First-principles data

r2SCAN ΔSCF gives the Te self-interstitial in sphalerite-type CdTe (charge +2, atom: Cd with 4 Te at 2.74 to 3.20 Å, 3.2 Å from the defect) (remark: such values missed their lab check, which had only other elements; metastable, as the same atoms form a lower defect) a core-level Cd 3d binding-energy shift (relative to the perfect crystal) of 0.94 eV, an initial-state part of the Cd 3d shift (relative to the perfect crystal) of 0.97 eV and a final-state (screening) part of the Cd 3d shift (relative to the perfect crystal) of -0.03 eV.